Calculated properties

HSE06 run on LuAlO3 (Ia-3) finished: formation energy = -3.40 eV/atom